{"compound": "HfO₂", "space_group": "Pca2₁", "system": "W on the Hf site (WHf), charge 0, spin 1, about C1 symmetry, nucleus: Hf with 7 O at 2.03 to 2.27 Å, 3.39 Å from the atom with the most spin", "method": "DD-PBE0 on HSE06 geometries", "remark": "the electron may be partly the host's own", "integrated spin magnetization in the atom's Voronoi volume [electrons]": 0.005}
{"compound": "4H-SiC", "system": "complex formed by vanadium on the Si site and B on the C site, 4H polytype, charge -1, spin 1/2, on the quasi-cubic site of C and the quasi-cubic site of Si, about Cs symmetry, nucleus: Si with 4 C at 1.86 to 1.89 Å, 3.11 Å from the atom with the most spin, mean of 2 alike", "method": "DD-PBE0 on HSE06 geometries", "remark": "a mean over unlike nuclei or directions; sensitive to the k-mesh", "integrated spin magnetization in the atom's Voronoi volume [electrons]": 0.009}